DFT results

With DFT-r2SCAN, we obtain for Cr3Rh5 [Amm2] a G-modulus of 111 GPa and a modulus of elasticity of 282 GPa.
With DFT-r2SCAN, we obtain for HfPtAl [P-62m] a G-modulus of 50 GPa and a modulus of elasticity of 137 GPa.
With r2SCAN+U, we obtain for YWO4 [Cmmm] a G-modulus of 82 GPa and a modulus of elasticity of 216 GPa.
With r2SCAN+rVV10, we obtain for CaYSbSe4 [P2/m] a G-modulus of 29 GPa and a modulus of elasticity of 72 GPa.